Crystal & Case & Theory & Remark & TS energy shift, covered minus clean surface, gas-referenced [eV] \\
\hline
the reaction HCOOH* → HCO* + OH* on Ru(0001) precovered with 1.3 dmpd per nm² & 1.59 nm² cell, dmpd: 2,4-dimethylpentadienyl & rev-vdW-DF2 & this method missed its lab check on clean surfaces' barriers; the clean surface's cell may differ in width & 0.01 \\